Calculated properties

Within harmonic transition-state theory on rev-vdW-DF2, SiH2I2* → SiHI2* + H* on the Si-terminated Mo3Si(110) surface with 3.7 N(CH3)2/nm² preadsorbed (1.35 nm² cell) (remark: this method missed its lab check on clean surfaces' barriers; the layer rearranges into a higher form than its reference, and a lower one may exist; the search may have missed a lower arrangement of the layer; any barrier to entering the layer is left out) is found to have a decadic logarithm of the reactive sticking coefficient at 300 °C in the absence of blocking by the layer of 0.0.

the reaction I2* → 2 I* on Mo/Si-terminated tetragonal MoSi2(110) was studied in r²SCAN+rVV10//rev-vdW-DF2 (remark: the same calculation in rev-vdW-DF2 missed its lab check; no saddle, as the path falls straight to the products; a reactant or product has no intact minimum), where its barrier along the proposed path, relative to the gas-phase reactant equals -1.65 eV.

A Mo atom (bonded to 6 C) of intact adsorbed Mo(CO)6 on hydroxyl-covered m-HfO2(-111) with terminal OH at 2.3/nm², bridging OH at 2.3/nm² and H2O at 2.3/nm² (coverage 0.76 per nm²) was studied in PBEsol ΔSCF on r²SCAN+rVV10 geometries (remark: its lab check passed, but had no case like this; its calibration, in a metal, may not carry over; less sure for a transition metal in a compound), where its BE(Mo 3d5/2) relative to E_vac of the surface prior to adsorption (single-line experimental calibration) equals 234.28 eV.

a subsurface B interstitial in RuAl(110) (Al/Ru termination) (1.3 B atoms/nm², most stable site 2.15 to 4.3 Å deep) was studied in rev-vdW-DF2 (remark: this method missed its lab check on pure metals), where its E_abs(B) vs. BH3(g) − 3/2 H2(g) (exothermic if < 0) equals -0.33 eV and its E − E(B on surface) equals 1.00 eV.

Within r²SCAN+rVV10, the reaction Ga-O + HBr → Ga-Br + H-O of one molecule with one Ga-O bond in amorphous-phase Ga2O3 (at one 2.01 Å bond picked as typical, with the attacked Ga bonded to 6 O, and the leaving O to 3 Ga at angles of 107° and 131° to the bond) (remark: this method missed its lab check on reaction energies; a learned potential made the glass; other bonds change too; the search is unsure in glasses with a metal; the molecule falls apart with no barrier) is found to have a reaction free energy ΔG (T = 25 °C, p = 1 bar for each gas) of 1.71 eV, a reaction free energy ΔG (T = 400 °C, p = 1 bar for each gas) of 2.32 eV and a reaction free energy ΔG (T = 900 °C, p = 1 bar for each gas) of 3.12 eV.

Within r²SCAN+rVV10 on r²SCAN geometries, an Co atom inserted into amorphous Al3O3N (charge +2, Fermi level at mid-gap, mean over cells' lowest sites) (remark: not checked against measurements; a learned potential made the glass; the glass settled further in some cells) is found to have an E_sol vs. bulk Co of 2.19 eV and a solution energy relative to a free Co atom of -2.71 eV.

Within r²SCAN-D4/SMD//B3LYP-D4, Mo–O bond cleavage in MoO2(OH)-OMoO2OH (a cluster model of MoO3) by HF in aqueous solution (6 further explicit waters, etchant at 1 mol/L, an alternative to the lowest path found, a path on which the metal first binds the new group) (remark: this method missed its lab check; the metal has fewer neighbors than in many solids, so may react far more easily than its film; the metal may hold too few waters; ωB97M-V's barriers on metals are below measured ones; forms with a further bridge, which can be much lower, were left out) is found to have a largest free energy barrier at 25 °C measured from the reactants or any preceding minimum of 43.2 kJ mol⁻¹.

Within LAK on r²SCAN geometries, an O atom (bonded to 3 In and 1 Ga; 3.24 Å from the defect) at an O vacancy (charge 0; the missing O was bonded to 2 In and 2 Ga; nearest metals Ga at 1.3 Å, In at 1.9 Å, In at 2.2 Å, Ga at 2.6 Å and Ga at 3.6 Å) in a-InGaO (In:Ga = 1:1) (remark: such values missed their lab check; a learned potential made the glass) is found to have an electric quadrupole coupling constant C_Q of the O-17 nucleus of 1.59 MHz.

The reaction SiH2Br2(g) → SiH2Br* + Br* (dissociative adsorption) at two bonded surface atoms (bare Ge and bare Ge) on otherwise hydrogen-terminated Ge(110) surface (1.36 nm² cell) was studied in RPBE//r²SCAN+rVV10 (remark: r2SCAN+rVV10 missed its lab check on barriers), where its energy barrier measured from the adsorbed state equals 0.40 eV, its ΔETS with reactants at infinite separation as reference equals 0.63 eV, its reverse activation barrier Ea(rev) equals 1.28 eV and its ΔE‡_overall, largest rise from any state to a subsequent one equals 0.63 eV.

the third intermediate in the aqueous cleavage of the Hf-O bond of Hf(OSiH3)2(OH)-OSiH3 (a cluster model of a silicate of Hf) by HF2⁻ (3 further explicit waters, etchant at 1 mol/L, a path on which the metal first binds the new group; at this point: with the bond whole and a new group other than water on the metal) was studied in ωB97M-V/SMD//B3LYP-D4, where its Wiberg bond index (WBI) for the Hf-O bond to the departing group equals 0.31, its IAO charge on the central Hf atom equals 1.72 e and its IAO partial charge of the leaving oxygen atom equals -0.86 e.

An ordered monolayer of the silanetriol C6H3F5O3Si (O-H* + R-Si(OH)3 → O-Si(OH)2R* + H2O, R = pentafluorophenyl) on α-quartz SiO2(0001) with 9.7 geminal silanols per nm² (3.25 molecules per nm², 2 per cell) was studied in rev-vdW-DF2 (remark: this kind of calculation missed its lab check; such changes were mostly too negative; the silanes aren't cross-linked; includes a rearrangement of the surface), where its Φ_coated − Φ_uncoated (step in E_vac at zero band bending) equals 0.33 eV.

The reaction O-H* + InMe3 → O-InMe2* + CH4 (first ligand exchange) on hydroxylated α-Al2O3(0001) with 5.1 terminal and 5.1 bridging OH per nm² (1.37 nm² cell) was studied in r²SCAN+rVV10, where its highest occupied orbital energy E_HOMO of the unreacted slab (vacuum level at zero) equals -7.48 eV, its lowest unoccupied energy level of the starting slab with respect to vacuum equals -1.76 eV and its change in outward dipole moment per cell from the initial surface to the transition state equals 0.40 e Å.

Within rev-vdW-DF2, the HCO adsorbate on Ir(111) precovered with ethylcyclopentadienyl at an areal density of 1.2 nm⁻² (1.61 nm² cell) (remark: this method missed its lab check on clean surfaces) is found to have a ΔEf (vs. CH4(g), H2O(g), H2(g)) of 1.19 eV.

a free pair of neutral lutetium and mercury atoms (lowest electronic state found, spin-unrestricted) was studied in scalar-relativistic r²SCAN, where its mean-square total spin ⟨S²⟩ at a distance of 2.8 Å equals 0.90.

Within RPBE, lattice diffusion of Zr in Cu (remark: the same calculation in r2SCAN missed its lab check) is found to have a relative energy of substitutional Zr, referenced to the most stable Zr state there of 0.00 eV and a substitutional zirconium–copper vacancy pair energy relative to the most stable zirconium state there of 0.81 eV.

An O atom (neighbours Ga at 1.80 Å (which has 4 O), Ga at 1.83 Å (5 O); 2.92 Å from the defect) at an O vacancy holding one H (charge -1; as H on metal; the missing O was bonded to 3 Ga; nearest metals Ga at 1.7 Å, Ga at 1.7 Å, Ga at 1.7 Å, Ga at 3.5 Å and Ga at 3.7 Å) in amorphous In-Ga-Zn-O (In:Ga:Zn = 1:4:1) was studied in LAK ΔSCF on r²SCAN geometries (remark: not checked against measurements; a learned potential made the glass; metals trap two of the electrons, and in HSE06 such forms are almost never as stable as charge +1; without the cell's charged background, about 0.2 eV higher per unit of positive charge), where its O 1s BE shift vs. mean O BE of the defect-free film equals -1.24 eV.

the gas-phase reaction Hf(OMe)3(SMe) → Hf(OMe)3 + SMe was studied in a collision-limit estimate on CCSD(T)//PBE0-D3(BJ) (remark: not checked against measurements), where its log10(k∞,max/s⁻¹) at 200 °C equals -21.9, its log10(k∞,max/s⁻¹) at 300 °C equals -14.7 and its log10(k∞,max/s⁻¹) at 400 °C equals -9.6.

Within LAK on r²SCAN geometries, an O atom (bonded to 3 In and 1 Ga; 3.91 Å from the defect) at interstitial H (charge -1; as H on metal; nearest metals In at 1.9 Å, In at 1.9 Å, In at 2.4 Å, In at 3.1 Å and In at 3.2 Å) in a-InGaO (In:Ga = 3:1) (remark: such values missed their lab check; a learned potential made the glass; usually not the lowest form at this charge) is found to have an electric quadrupole coupling constant C_Q of the O-17 nucleus of 1.99 MHz.

An O atom (bonded to 2 In, 1 Ga and 1 Zn; 3.18 Å from the defect) at interstitial H (charge -1; as H on metal; nearest metals Zn at 1.7 Å, Ga at 2.0 Å, Zn at 2.0 Å, Ga at 3.1 Å and Zn at 3.2 Å) in amorphous In-Ga-Zn oxide (In:Ga:Zn = 2:1:2) was studied in LAK on r²SCAN geometries (remark: such values missed their lab check; a learned potential made the glass; usually not the lowest form at this charge), where its electric quadrupole coupling constant C_Q of the O-17 nucleus equals 3.44 MHz.

A nearest-neighbor N_C–v_C pair in 4H-SiC (on the hexagonal site of C and the quasi-cubic site of C, net spin 0 μB at charge +1 and 1 μB at charge 0, in a metastable form at charge 0) was studied in DD-r²SCAN, where its ΔQ (+1/0) equals 2.48 amu^½ Å and its ΔR_max between charge states +1 and 0 equals 0.31 Å.

atomic F on the Mo(111) surface (1.9 F atoms/nm², most stable site) was studied in rev-vdW-DF2, where its vertical position of F above the clean surface's outermost atoms equals 1.34 Å, its F–Mo nearest-neighbour distance equals 2.11 Å and its AIM atomic charge q_F equals -0.72 e.

The Ti_Ga defect in ZnInGaO4 (R3m) (ordered model, charge +1, no free-carrier scattering, 1e20 defects/cm³) was studied in HSE06 (partly with r²SCAN force constants) + T-matrix and Boltzmann transport (remark: the same calculation in r2SCAN missed its lab check on dopants that give free carriers; the real, disordered material conducts heat much less well), where its mean phonon-defect scattering rate at 1.5 THz (mass perturbation only) equals 0.048 ns⁻¹.

A nearest-neighbor Na_Mg–v_Mg pair in MgO (charge +1, spin 2, about C2v symmetry, nucleus: O with 5 Mg at 2.06 to 2.09 Å, 3.04 Å from the atom with the most spin, mean of 2 alike) was studied in PBEsol on HSE06 geometries, where its isotropic hyperfine parameter a for ¹⁷O equals -3.32 MHz, its ¹⁷O dipolar hyperfine coupling T (A∥ = a_iso + 2T) equals -5.61 MHz, its ¹⁷O quadrupole coupling constant equals -1.82 MHz and its ∫(ρ↑ − ρ↓) dV over the atom's Voronoi cell equals 0.243 electrons.

Ar migration by the interstitial mechanism in wurtzite BeO (P63mc) (path: the lowest for long-range travel, charge 0) was studied in PBEsol (remark: a rival form or path lies close; not checked against measurements), where its ΔVm (> 0 if the migration barrier rises under compression) equals -0.7 Å³, its slope of migration energy vs. tensile biaxial strain in the (001) plane equals -267 meV/%, its minimum strain derivative of the migration barrier over orientations, uniaxial stress along [100] (tensile strain positive) equals -147 meV/% and its largest (most positive) strain coefficient of the migration energy among orientations, under uniaxial tension along [100] equals -3 meV/%.

aqueous [ScF3(OH)(H2O)2]⁻ (distorted octahedral, singlet) was studied in B3LYP-D4/C-PCM with no outer waters, where its highest vibrational wavenumber in the harmonic approximation equals 3842 cm^-1.

cubic BN (F-43m) with O on 3.12% of the N sites (2.7×10²¹ cm⁻³) (periodic array of neutral dopants, at the undoped r2SCAN lattice, no spin-orbit coupling) was studied in r2SCAN (remark: not checked against measurements), where its number of conduction electrons per impurity atom equals 1.

Within binary-encounter-Bethe (BEB) theory on G0W0 levels//ωB97X-D3(BJ), gaseous Ga(GeH3)Cl2 (name: dichloro(germyl)gallium) (remark: not checked against measurements) is found to have a 100 eV total electron ionisation (EI) cross-section of 13.5 Å², a 200 eV total electron ionisation (EI) cross-section of 10.5 Å², a 500 eV total electron ionisation (EI) cross-section of 6.23 Å² and a 1000 eV total electron ionisation (EI) cross-section of 3.83 Å².

Within HSE06, Mn on B's site in BN (F-43m) (charge +1, spin 1/2, about D2d symmetry, nucleus: Mn with 4 N at 1.75 Å, part of the defect and with the most spin) is found to have a ∫(ρ↑ − ρ↓) dV over the atom's Voronoi cell of 1.042 electrons, a PAW-sphere s spin population of the atom of 0.010 electrons, a spin-up minus spin-down p occupation in the atom's PAW sphere of -0.007 electrons and an integrated d spin density inside the atomic PAW sphere of 1.041 electrons.

A Zn atom (bonded to 4 O; 2.89 Å from the defect) at an O vacancy (charge 0; the missing O was bonded to 1 Ga and 2 Zn; nearest metals Ga at 1.5 Å, Zn at 1.6 Å, Zn at 1.8 Å, Zn at 2.9 Å and Zn at 3.8 Å) in a-GaZnO (Ga:Zn = 1:1) was studied in LAK on r²SCAN geometries (remark: such values missed their lab check; a learned potential made the glass), where its ⁶⁷Zn quadrupolar coupling constant C_Q equals 27.5 MHz.

Within HSE06 ΔSCF on r²SCAN geometries, an O atom (neighbours Zn at 1.89 Å (which has 4 O), Zn at 1.94 Å (3 O), In at 2.08 Å (5 O); 2.73 Å from the defect) at an O vacancy with one H 3.0 Å away (charge -1; as H on metal; the missing O was bonded to 1 In and 3 Zn; the metals nearest to the vacant site are Zn at 1.4 Å, Zn at 1.5 Å, In at 2.1 Å, Zn at 2.5 Å and Zn at 3.2 Å) in a-InZnO (In:Zn = 1:3) (remark: not checked against measurements; a learned potential made the glass; it may ionize in a larger cell; metals trap two of the electrons, and in HSE06 such forms are almost never as stable as charge +1; without the cell's charged background, about 0.2 eV higher per unit of positive charge) is found to have an O 1s BE shift vs. mean O BE of the defect-free film of -0.93 eV.

an O vacancy with added H near the interface of amorphous Hf0.5Zr0.5O2 on amorphous SiO2 (1.2 Å into the amorphous Hf0.5Zr0.5O2 from interface 1) was studied in HSE06 (remark: one site in one model; a metastable level; the passivant doesn't stay bonded at the defect; includes a wider rearrangement of the stack; this method missed its lab check), where its thermodynamic transition level ε(+3/+2) relative to the valence band maximum of amorphous Hf0.5Zr0.5O2 equals 4.64 eV.

Within rev-vdW-DF2, atomic C adsorbate on the Ni2Al3(10-11) surface with Al termination is found to have a q_Bader(ads) of -2.85 e, a work function shift on adsorption at 1 adsorbate per 1.21 nm² of 0.14 eV and a maximum harmonic vibrational wavenumber of the adsorbate of 650 cm^-1.